Calculated properties

When PbSi5C5Sn (No. 156) is calculated with rev-vdW-DF2, the density is 5.349 g/cm³, the average nearest-neighbor distance ⟨dNN⟩ is 2.007 angstrom, the lattice parameter a is 3.120 angstrom, the unit-cell parameter c is 19.38 angstrom and the mean distance between the Pb site and its first-shell neighbors is 2.812 angstrom.
When SrPbSn2O6 (No. 31) is calculated with DFT-PBE, the density is 7.521 g/cm³, the average nearest-neighbor distance ⟨dNN⟩ is 2.181 angstrom, the lattice parameter a is 8.207 angstrom, the b is 5.822 angstrom, the unit-cell parameter c is 5.805 angstrom and the mean Sn-site bond distance (CN = 6) is 2.098 angstrom.